Relaxed structures from a DFT study of interstitial O at the threading mixed (a+c) dislocation in AlN (P63mc)

They can include metastable forms and reference structures, such as a clean host or a free molecule. Learned potentials proposed many of the starting structures, and made any amorphous part.

The host after the guest has left (336 Al and 336 N atoms), relaxed in r2SCAN:
672
Lattice="18.421 -18.8895 1.8583 18.7425 18.8895 -2.6399 0 0 9.9566" pbc="T T T"
N 13.529 11.835 -1.663
N 22.905 11.651 -1.536
Al 27.504 7.211 -1.408
N 16.724 11.736 -1.432
N 19.847 11.694 -1.406
Al 25.948 9.842 -1.266
N 21.586 14.374 -1.264
N 15.442 14.484 -1.315
N 18.529 14.418 -1.218
Al 26.085 4.566 -1.059
Al 24.447 7.198 -1.083
Al 13.498 9.959 -1.13
Al 15.11 7.212 -0.988
Al 22.887 9.866 -0.994
Al 24.474 12.515 -1.011
N 20.403 17.104 -0.955
Al 23.038 4.519 -0.855
Al 18.264 7.214 -0.877
Al 21.375 7.199 -0.91
Al 16.666 9.916 -0.917
Al 19.799 9.891 -0.878
Al 15.171 12.66 -0.882
N 17.319 17.177 -0.923
Al 27.872 2.004 -0.817
Al 16.829 4.521 -0.795
Al 19.955 4.52 -0.774
Al 18.326 12.6 -0.765
Al 21.424 12.567 -0.807
Al 31.331 1.287 -0.746
Al 24.819 1.858 -0.71
Al 34.459 0.988 -0.645
Al 18.665 1.825 -0.585
Al 21.747 1.825 -0.62
Al 20.115 15.289 -0.551
Al 26.578 -0.765 -0.464
Al 17.061 15.348 -0.549
N 31.846 4.66 -0.309
Al 18.92 18.022 -0.25
Al 9.436 0.458 -0.066
Al 33.388 3.703 -0.102
Al 28.298 -3.346 0.046
N 7.094 4.422 -0.009
N 29.955 -4.303 0.112
Al 6.55 0.782 0.062
Al 3.491 0.87 0.073
Al 13.172 -3.683 0.236
N 8.833 7.113 0.308
Al 5.427 3.541 0.394
N 29.052 4.555 0.359
N 10.372 4.281 0.486
N 27.459 7.218 0.467
N 10.401 9.937 0.472
Al 30.291 -6.171 0.606
N 8.722 -4.675 0.638
Al 8.617 3.439 0.608
N 25.909 9.867 0.617
Al 11.767 -6.382 0.711
Al 7.192 6.214 0.705
N 11.963 7.129 0.666
N 7.179 -7.287 0.797
Al 30.62 3.676 0.838
N 26.077 4.535 0.823
N 24.428 7.197 0.805
N 13.537 9.938 0.789
N 32.726 -1.56 0.941
Al 29.041 6.336 0.883
N 15.129 7.195 0.926
N 22.863 9.88 0.898
N 24.425 12.554 0.876
Al 10.261 -9.034 0.98
Al 10.275 -3.887 1.006
N 31.216 1.8 1.036
N 13.673 4.421 0.97
N 23.046 4.505 1.038
N 18.273 7.207 1.027
N 21.372 7.197 0.986
Al 27.484 8.978 1.039
N 16.674 9.92 0.99
N 19.79 9.899 1.021
N 15.182 12.683 1.037
N 27.93 1.896 1.075
N 16.85 4.499 1.112
N 19.971 4.506 1.126
Al 10.36 6.133 1.051
N 18.311 12.618 1.139
N 21.391 12.593 1.09
Al 8.75 -6.425 1.208
N 5.835 -4.582 1.176
N 24.842 1.828 1.191
Al 11.938 8.981 1.211
N 30.744 -3.603 1.269
Al 32.583 -3.361 1.32
N 29.535 -0.617 1.27
N 34.442 1.077 1.263
N 12.494 1.62 1.333
N 15.595 1.77 1.314
N 18.686 1.806 1.317
N 21.768 1.806 1.28
Al 26.002 6.324 1.303
N 20.072 15.323 1.348
N 26.563 -0.8 1.428
Al 27.661 3.702 1.37
Al 13.555 6.265 1.429
Al 24.422 8.971 1.373
Al 13.553 11.747 1.412
N 17.031 15.363 1.357
N 7.798 -1.97 1.504
N 20.492 -0.902 1.515
N 23.549 -0.891 1.477
Al 12.155 3.447 1.546
Al 22.938 6.301 1.54
Al 15.088 9.016 1.484
N 4.736 -1.835 1.617
N 11.315 -1.325 1.636
N 14.341 -0.99 1.635
N 17.419 -0.913 1.562
Al 34.271 -0.741 1.648
Al 24.622 3.635 1.621
Al 16.717 6.316 1.606
Al 19.845 6.31 1.637
Al 18.235 9.008 1.599
Al 21.345 8.983 1.562
Al 22.927 11.643 1.552
Al 16.723 11.715 1.631
N 18.891 18.058 1.647
N 22.32 -14.385 1.715
N 19.201 -14.341 1.729
Al 7.395 -3.753 1.736
N 19.219 -3.61 1.743
N 22.296 -3.614 1.709
N 25.366 -3.574 1.744
Al 15.315 3.588 1.721
Al 21.548 3.614 1.741
Al 19.852 11.678 1.672
Al 31.094 -1.318 1.829
N 9.409 0.49 1.796
Al 26.439 1.017 1.838
Al 29.579 1.229 1.824
Al 18.446 3.618 1.773
N 33.37 3.81 1.783
Al 15.456 14.45 1.839
Al 21.581 14.351 1.823
N 16.142 -14.277 1.881
N 20.928 -11.687 1.871
N 24.078 -11.729 1.931
N 22.542 -9.02 1.927
N 20.925 -6.317 1.864
N 24.047 -6.316 1.894
N 16.161 -3.631 1.86
Al 23.347 0.928 1.909
Al 18.527 14.386 1.872
Al 18.827 -17.976 1.958
N 17.83 -11.648 1.97
N 19.424 -8.994 1.954
N 17.834 -6.307 1.956
Al 4.416 -3.646 1.995
Al 28.129 -1.65 2.037
N 6.559 0.821 1.952
Al 14.118 0.839 2.011
N 3.508 0.9 1.971
Al 17.183 0.903 1.987
Al 20.263 0.912 1.961
Al 32.921 2.036 1.987
N 16.338 -8.981 2.129
N 25.693 -9.011 2.051
N 27.218 -6.209 2.062
N 13.146 -3.756 2.102
Al 25.117 -1.743 2.143
Al 17.333 17.134 2.145
Al 20.392 17.077 2.124
Al 20.725 -15.296 2.218
N 14.772 -6.342 2.183
Al 18.992 -1.799 2.198
Al 22.059 -1.795 2.159
Al 11.168 0.527 2.181
Al 17.651 -15.26 2.294
N 14.763 -11.613 2.251
Al 15.932 -1.822 2.28
Al 9.487 -1.487 2.338
Al 6.351 -1.016 2.288
Al 3.255 -0.921 2.35
N 5.452 3.576 2.301
Al 19.366 -12.583 2.45
Al 22.469 -12.615 2.425
N 13.263 -8.978 2.449
Al 17.722 -4.506 2.447
Al 20.78 -4.508 2.363
Al 23.865 -4.498 2.376
Al 12.891 -1.967 2.397
Al 20.975 -9.905 2.507
Al 19.392 -7.203 2.517
Al 22.49 -7.214 2.481
N 30.442 -6.193 2.518
Al 26.989 -4.355 2.453
N 8.635 3.445 2.499
Al 16.309 -12.543 2.641
Al 17.893 -9.884 2.616
Al 24.1 -9.923 2.551
Al 25.637 -7.176 2.577
N 11.714 -6.346 2.589
N 30.425 3.806 2.633
N 7.222 6.233 2.614
N 11.724 -11.61 2.672
Al 16.337 -7.206 2.689
Al 14.71 -4.553 2.652
Al 8.19 1.6 2.656
Al 5.107 1.746 2.664
Al 2.018 1.806 2.668
Al 27.241 -9.936 2.755
N 10.148 -3.66 2.774
Al 31.962 4.676 2.844
N 28.942 6.384 2.764
Al 14.834 -9.862 2.879
N 10.208 -9.005 2.86
Al 28.807 -7.103 2.892
N 27.422 8.981 2.924
Al 13.286 -12.517 3.035
Al 13.293 -7.216 3.011
N 10.416 6.136 2.973
N 8.694 -6.367 3.086
Al 11.704 -4.559 3.106
Al 30.853 -4.382 3.059
Al 7.096 4.381 3.053
N 11.974 8.974 3.129
N 32.489 -3.354 3.191
N 27.526 3.647 3.237
N 25.934 6.3 3.192
Al 11.788 -9.872 3.27
N 13.582 6.253 3.34
N 24.377 8.959 3.263
N 13.557 11.794 3.331
N 12.137 3.459 3.438
N 22.892 6.276 3.434
Al 8.803 7.095 3.368
N 15.098 9.025 3.396
N 22.904 11.651 3.442
Al 10.265 -7.26 3.454
N 34.28 -0.743 3.54
N 24.551 3.584 3.514
Al 29.062 4.653 3.453
N 16.71 6.306 3.512
N 19.818 6.295 3.537
N 18.229 9.01 3.502
N 21.322 8.979 3.458
Al 10.376 9.917 3.53
N 16.729 11.737 3.54
N 7.294 -3.666 3.601
N 31.282 -0.681 3.575
N 15.294 3.569 3.628
N 21.5 3.581 3.64
Al 10.414 4.304 3.571
Al 27.484 7.238 3.571
N 19.847 11.694 3.572
N 26.419 0.93 3.738
N 29.516 1.203 3.717
N 18.412 3.593 3.677
Al 11.946 7.135 3.726
Al 25.942 9.851 3.712
N 21.58 14.373 3.717
N 15.378 14.482 3.735
Al 8.844 -4.632 3.757
N 23.312 0.879 3.81
N 18.51 14.413 3.773
N 18.836 -17.938 3.86
Al 7.231 -7.273 3.893
N 4.351 -3.6 3.885
N 28.239 -1.792 3.938
N 14.093 0.805 3.907
N 17.151 0.87 3.886
N 20.226 0.877 3.862
N 32.981 2.012 3.879
Al 26.075 4.563 3.921
Al 24.442 7.199 3.895
Al 13.502 9.944 3.863
N 25.133 -1.805 4.043
Al 13.65 4.461 4.032
Al 15.112 7.207 3.994
Al 22.885 9.866 3.985
Al 24.471 12.518 3.968
N 20.405 17.099 4.025
N 17.327 17.151 4.047
N 20.744 -15.267 4.121
N 18.959 -1.832 4.096
N 22.041 -1.831 4.06
Al 32.732 -1.639 4.064
N 11.151 0.559 4.056
Al 27.908 2 4.145
Al 23.039 4.515 4.124
Al 18.265 7.213 4.102
Al 21.374 7.198 4.069
Al 16.668 9.915 4.061
Al 19.799 9.891 4.101
Al 15.17 12.638 4.111
N 17.66 -15.217 4.189
N 15.894 -1.86 4.176
N 9.429 -1.376 4.239
N 6.295 -0.961 4.19
N 3.207 -0.876 4.249
Al 16.831 4.519 4.184
Al 19.957 4.519 4.205
Al 18.323 12.596 4.218
Al 21.422 12.567 4.173
N 19.371 -12.559 4.346
N 22.484 -12.591 4.328
Al 5.853 -4.605 4.275
N 17.685 -4.532 4.339
N 20.765 -4.529 4.262
N 23.894 -4.52 4.28
N 12.873 -2.021 4.276
Al 34.482 0.998 4.325
Al 31.371 1.169 4.253
Al 24.84 1.844 4.274
N 20.973 -9.894 4.407
N 19.371 -7.208 4.413
N 22.487 -7.218 4.384
N 27.112 -4.434 4.381
Al 29.56 -0.593 4.379
Al 12.496 1.683 4.403
Al 15.581 1.799 4.389
Al 18.669 1.824 4.393
Al 21.757 1.822 4.358
Al 17.01 15.337 4.438
Al 20.101 15.286 4.43
N 16.302 -12.506 4.528
N 17.877 -9.87 4.508
N 24.113 -9.918 4.458
N 25.651 -7.197 4.489
N 14.65 -4.586 4.535
Al 26.645 -0.829 4.511
N 8.141 1.666 4.547
Al 17.338 -17.02 4.575
N 16.298 -7.211 4.577
Al 7.747 -2.045 4.604
Al 17.408 -0.889 4.64
Al 20.483 -0.884 4.594
Al 23.562 -0.874 4.563
N 1.986 1.846 4.567
N 5.071 1.793 4.563
N 27.272 -9.945 4.67
Al 4.711 -1.868 4.695
Al 11.286 -1.208 4.732
Al 14.329 -0.948 4.711
N 31.927 4.723 4.706
Al 18.918 18.013 4.727
Al 19.237 -14.37 4.81
Al 22.34 -14.415 4.789
N 14.804 -9.846 4.763
N 28.828 -7.125 4.8
Al 19.214 -3.592 4.822
Al 22.299 -3.595 4.786
Al 25.429 -3.559 4.819
N 13.257 -12.458 4.915
Al 20.942 -11.699 4.949
N 13.237 -7.235 4.894
Al 20.919 -6.304 4.942
N 30.439 -4.3 4.909
Al 16.163 -3.605 4.945
Al 9.438 0.457 4.911
Al 33.413 3.694 4.876
Al 16.199 -14.305 4.975
Al 24.07 -11.744 4.999
Al 19.435 -8.99 5.035
Al 22.536 -9.016 5.002
Al 17.841 -6.293 5.039
Al 24.032 -6.305 4.967
N 11.619 -4.636 4.974
Al 28.681 -3.51 5.023
Al 6.553 0.781 5.041
N 7.095 4.421 4.969
Al 17.868 -11.658 5.058
Al 25.668 -9.02 5.117
Al 27.177 -6.243 5.137
Al 3.496 0.871 5.051
N 11.739 -9.871 5.151
Al 16.37 -8.972 5.217
Al 13.174 -3.681 5.214
Al 14.828 -11.612 5.337
N 10.205 -7.281 5.333
Al 14.795 -6.321 5.277
N 28.965 4.663 5.307
N 8.833 7.109 5.286
Al 5.429 3.54 5.372
N 10.402 9.926 5.444
Al 13.31 -8.985 5.543
Al 30.365 -6.119 5.547
N 10.373 4.281 5.465
N 27.439 7.251 5.454
N 8.721 -4.671 5.617
Al 8.619 3.438 5.586
N 11.963 7.131 5.645
N 25.901 9.879 5.597
Al 11.766 -6.377 5.688
Al 30.56 3.928 5.659
Al 7.192 6.212 5.682
Al 11.779 -11.622 5.765
N 7.176 -7.281 5.775
N 26.058 4.549 5.802
N 24.418 7.205 5.782
N 13.517 9.962 5.778
N 32.667 -1.609 5.95
N 13.673 4.422 5.949
Al 29.02 6.407 5.881
N 15.125 7.203 5.906
N 22.857 9.885 5.877
N 24.419 12.559 5.856
Al 10.255 -9.024 5.956
Al 10.274 -3.882 5.984
N 27.935 1.943 6.028
N 23.043 4.504 6.017
Al 10.36 6.133 6.029
N 18.271 7.209 6.005
N 21.369 7.198 5.964
Al 27.475 9.003 6.024
N 16.671 9.925 5.967
N 19.786 9.903 6
N 15.166 12.662 6.013
Al 32.284 -3.427 6.149
N 16.849 4.501 6.091
N 19.971 4.507 6.105
N 18.297 12.619 6.121
N 21.384 12.595 6.069
Al 8.747 -6.42 6.186
N 5.833 -4.58 6.155
N 29.543 -0.618 6.246
N 34.498 1.027 6.23
N 31.418 1.298 6.161
N 24.857 1.82 6.168
Al 11.933 8.983 6.194
N 12.495 1.621 6.311
N 15.597 1.77 6.292
N 18.689 1.806 6.295
N 21.776 1.803 6.258
Al 25.989 6.336 6.282
N 20.039 15.322 6.327
N 16.934 15.363 6.329
N 26.649 -0.852 6.404
Al 27.64 3.738 6.352
Al 13.554 6.267 6.408
Al 24.416 8.977 6.353
Al 13.513 11.805 6.379
N 17.325 -16.989 6.473
N 7.798 -1.969 6.483
N 17.424 -0.912 6.54
N 20.503 -0.903 6.493
N 23.58 -0.898 6.459
Al 12.155 3.448 6.524
Al 22.934 6.302 6.519
Al 15.079 9.031 6.46
Al 21.341 8.986 6.541
Al 22.921 11.647 6.531
N 4.736 -1.836 6.596
N 11.316 -1.324 6.615
N 14.343 -0.989 6.613
Al 34.285 -0.795 6.617
Al 24.619 3.631 6.599
Al 16.714 6.32 6.584
Al 19.843 6.311 6.615
Al 18.23 9.011 6.577
Al 16.709 11.721 6.616
N 18.864 18.051 6.625
N 22.323 -14.386 6.693
N 19.207 -14.338 6.706
Al 7.392 -3.751 6.716
N 19.227 -3.609 6.72
N 22.317 -3.614 6.686
N 25.444 -3.596 6.72
Al 31.3 -0.554 6.723
Al 15.315 3.589 6.699
Al 21.547 3.613 6.719
N 33.398 3.753 6.746
Al 19.843 11.684 6.652
Al 15.291 14.452 6.727
N 20.93 -11.686 6.849
N 20.928 -6.316 6.842
N 16.164 -3.629 6.838
N 9.41 0.491 6.773
Al 26.465 0.994 6.79
Al 29.559 1.342 6.804
Al 18.446 3.618 6.751
Al 18.47 14.395 6.837
Al 21.561 14.355 6.799
Al 18.837 -17.971 6.934
N 16.154 -14.275 6.86
N 24.077 -11.732 6.909
N 17.835 -11.646 6.949
N 19.426 -8.991 6.932
N 22.542 -9.02 6.905
N 17.837 -6.304 6.933
N 24.049 -6.323 6.872
N 28.636 -3.505 6.942
N 6.56 0.821 6.931
N 3.513 0.898 6.95
Al 20.268 0.912 6.938
Al 23.358 0.922 6.886
N 25.686 -9.024 7.027
N 27.195 -6.265 7.047
Al 4.411 -3.645 6.974
Al 14.119 0.84 6.989
Al 17.185 0.903 6.965
Al 33.02 1.976 6.983
N 16.345 -8.973 7.106
N 13.148 -3.755 7.08
Al 22.075 -1.796 7.134
Al 25.163 -1.76 7.113
Al 28.25 -1.65 7.099
Al 17.29 17.131 7.126
Al 20.373 17.076 7.1
Al 20.729 -15.295 7.196
N 14.781 -11.591 7.222
N 14.775 -6.339 7.161
Al 18.999 -1.798 7.175
Al 11.169 0.528 7.16
Al 17.662 -15.256 7.274
Al 20.79 -4.506 7.338
Al 23.896 -4.498 7.339
Al 15.935 -1.821 7.258
Al 9.486 -1.485 7.316
Al 6.35 -1.016 7.266
Al 3.253 -0.923 7.328
N 5.453 3.575 7.28
Al 19.37 -12.582 7.429
Al 22.47 -12.616 7.404
N 13.268 -8.971 7.428
Al 17.727 -4.504 7.424
Al 12.892 -1.967 7.376
N 30.436 3.659 7.426
Al 20.975 -9.904 7.486
Al 24.096 -9.929 7.529
Al 19.394 -7.201 7.495
Al 22.49 -7.213 7.46
N 30.385 -6.098 7.493
Al 27.054 -4.422 7.462
N 8.636 3.445 7.478
Al 16.314 -12.54 7.617
N 11.728 -11.597 7.649
Al 17.895 -9.881 7.594
Al 25.626 -7.196 7.562
N 11.715 -6.343 7.567
Al 14.712 -4.551 7.63
Al 8.191 1.599 7.635
Al 5.109 1.745 7.643
Al 2.024 1.802 7.646
N 7.221 6.23 7.592
Al 27.238 -9.941 7.73
Al 16.34 -7.201 7.668
N 10.205 -8.997 7.837
Al 28.78 -7.117 7.837
N 10.147 -3.658 7.754
Al 31.963 4.583 7.785
N 28.974 6.326 7.761
Al 14.844 -9.849 7.859
N 27.432 8.964 7.907
Al 13.313 -12.457 8.029
Al 13.295 -7.211 7.989
Al 7.096 4.38 8.032
N 10.415 6.136 7.952
N 8.692 -6.363 8.065
Al 11.704 -4.557 8.084
Al 30.342 -4.265 8.102
N 32.119 -3.481 8.061
N 11.967 8.977 8.112
Al 11.789 -9.857 8.246
N 27.543 3.657 8.219
N 25.937 6.3 8.167
N 24.379 8.959 8.241
N 13.58 6.255 8.318
Al 8.8 7.093 8.347
Al 10.265 -7.253 8.432
N 12.137 3.459 8.416
Al 29.145 4.563 8.45
N 22.893 6.28 8.413
N 15.093 9.034 8.37
N 21.322 8.98 8.436
N 34.228 -0.772 8.501
N 24.552 3.594 8.49
Al 10.413 4.304 8.548
N 16.708 6.309 8.489
N 19.818 6.296 8.515
N 18.228 9.011 8.48
Al 10.361 9.911 8.509
N 7.29 -3.664 8.581
N 31.28 -0.557 8.598
N 15.293 3.57 8.606
N 21.499 3.583 8.618
Al 8.841 -4.628 8.735
N 26.382 0.957 8.692
N 29.461 1.241 8.668
N 18.411 3.594 8.655
Al 11.944 7.136 8.705
N 18.853 -17.947 8.836
N 20.219 0.878 8.839
N 23.298 0.885 8.786
Al 7.226 -7.264 8.874
N 4.338 -3.599 8.865
N 14.091 0.805 8.885
N 17.147 0.87 8.864
N 33.006 2.026 8.854
N 22.024 -1.832 9.034
N 25.102 -1.798 9.014
N 28.161 -1.663 8.985
Al 32.632 -1.646 9.009
N 11.149 0.559 9.035
Al 13.649 4.462 9.01
N 20.748 -15.27 9.099
N 18.951 -1.833 9.073
N 17.67 -15.23 9.169
N 20.747 -4.533 9.237
N 23.843 -4.527 9.243
N 15.89 -1.861 9.153
N 9.426 -1.374 9.217
N 6.29 -0.96 9.169
N 3.195 -0.877 9.228
N 19.37 -12.563 9.325
N 22.483 -12.593 9.306
Al 5.845 -4.601 9.253
N 17.678 -4.535 9.317
N 12.871 -2.022 9.254
Al 29.549 -0.521 9.35
N 20.97 -9.897 9.385
N 24.107 -9.923 9.437
N 19.366 -7.212 9.391
N 22.477 -7.223 9.363
N 26.951 -4.464 9.36
Al 12.495 1.684 9.382
Al 15.579 1.799 9.367
N 16.298 -12.521 9.504
N 17.873 -9.876 9.486
N 25.631 -7.211 9.476
N 14.647 -4.589 9.514
Al 23.537 -0.868 9.535
N 8.139 1.666 9.526
N 1.979 1.843 9.547
N 5.067 1.793 9.542
Al 17.359 -17.038 9.555
N 27.264 -9.953 9.647
N 16.294 -7.218 9.557
Al 7.744 -2.043 9.582
Al 17.403 -0.889 9.618
Al 20.473 -0.883 9.571
N 14.8 -9.867 9.745
Al 4.703 -1.866 9.673
Al 11.284 -1.208 9.71
Al 14.327 -0.949 9.69
Al 19.24 -14.374 9.79
Al 22.341 -14.416 9.768
N 28.796 -7.148 9.757
Al 19.203 -3.594 9.8
Al 22.271 -3.595 9.761
Al 25.337 -3.555 9.79
N 13.256 -12.511 9.9
Al 20.94 -11.701 9.928
N 13.236 -7.243 9.873
Al 20.912 -6.306 9.919
Al 24.018 -6.306 9.944
Al 16.158 -3.607 9.924
Al 16.204 -14.322 9.952
Al 17.863 -11.665 10.035
Al 24.069 -11.746 9.978
Al 19.431 -8.993 10.014
Al 22.532 -9.019 9.98
Al 17.837 -6.297 10.018
N 11.619 -4.64 9.952
N 11.741 -9.891 10.127
Al 25.662 -9.026 10.096
Al 27.153 -6.242 10.107
Al 16.365 -8.982 10.197
Al 14.823 -11.638 10.326
N 10.207 -7.29 10.311
Al 14.793 -6.325 10.256
Al 13.308 -8.995 10.523
Al 11.794 -11.643 10.755
N 17.315 -17.002 11.454
